Simulation summary

Al2GeSe [I-42d], -0.8% biaxial strain in the (001) plane / optB88-vdW / effective mass of electrons 0.10 m_0
Al₆Sb₅As [Cm, no. 8] / DFT (r2SCAN) (remark: doubtful) / effective mass of electrons 0.34 m_0
SnCdS2 [P-3m1] / DFT (r2SCAN) / effective mass of electrons 0.28 m_0
Cs3TaO4 [I-42m] / DFT (r2SCAN) / effective mass of electrons 0.48 m_0
ThCs₂I₆ [Fm-3m, no. 225] / hybrid DFT (HSE06) / effective mass of electrons 0.98 m_0
Cu₄TlRbCl₄I₂ [Pm, no. 6] / DFT (PBEsol) / effective mass of electrons 0.61 m_0
Ca3YNP2 [Immm], on the lattice of Ca3LaNP2 / r2SCAN+rVV10 / effective mass of electrons 0.31 m_0
Pt₂SnS₃Se₃ [P3m1, no. 156], under biaxial strain of -2.4% in the (0001) plane, other dimensions fixed / EV93 (remark: doubtful) / effective mass of electrons 0.53 m_0
Hg₂Zn₂SSe₃ [P3m1, no. 156] / DFT (r2SCAN) (remark: doubtful: the gap is so narrow that the bands may be inverted) / effective mass of electrons 0.05 m_0
Sr2TeSe2 [I4/mmm] / DFT (PBEsol) / effective mass of electrons 0.30 m_0
Bi₄Ag₃La₃ [I-43d, no. 220] / EV93 / effective mass of electrons 0.30 m_0
SbCl5 [P21/c], at 4 GPa / r2SCAN+D3(BJ) (remark: doubtful: two programs disagree under rVV10) / effective mass of electrons 2.11 m_0
C₄H₆O₂ [Fdd2, no. 43], pressurized to 4 GPa / r2SCAN+D3(BJ) / effective mass of electrons 1.60 m_0
Zn₃Cd₂Mg₃O₈ [Cm, no. 8] / DFT (r2SCAN) / effective mass of electrons 0.27 m_0
Pt₂HfSe₃Te₃ [P31m, no. 157] / rev-vdW-DF2 / effective mass of electrons 0.48 m_0
GST-124 (GeSb₂Te₄), atomically thin sheet, uniaxial strain of +1% parallel to the shortest primitive vector / DFT (PBEsol) (remark: doubtful: the gap is so narrow that the bands may be inverted) / effective mass of electrons 0.10 m_0